compound & symmetry & method & remark & ΔH$_f$ [eV atom⁻¹] \\
\hline
InGa$_3$TeSe$_2$S & Pm & r²SCAN+D3(BJ) & - & -0.59 \\
GaAlSe$_3$ & C2/m & HSE06+D3(BJ) & doubtful: it includes the strain energy of another functional's geometry & -0.73 \\
Rb$_2$AgBiCl$_6$ & I4/m & PET-OMAD-S (machine-learned potential) & - & -1.34 \\
PbSnTe2 & R3m & vdW-DF2 & doubtful: it includes the strain energy of another functional's geometry & -0.28 \\
TaNbGe4 & C2/m & GGA-PBEsol & - & -0.33 \\
FePtNi & C2 & HSE & doubtful: it includes the strain energy of another functional's geometry & -0.39 \\
La$_3$Co$_2$Ge$_4$ & C2/m & GGA-PBEsol & - & -0.72 \\
NiTaO$_4$ & I4$_1$md & HSE & - & -2.10 \\
Pt$_5$Ag$_3$ & Amm2 & PET-OMAD-S (machine-learned potential) & - & 0.00 \\
Sc$_3$TiN$_4$ & Pm$\bar{3}$m & r²SCAN & - & -2.14 \\
Zr$_2$B & C2/m & SevenNet-l3i5 (machine-learned potential) & - & -0.46 \\
Mg$_3$CuS$_2$Te$_2$ & C2 & TM & doubtful: it includes the strain energy of another functional's geometry & -0.77 \\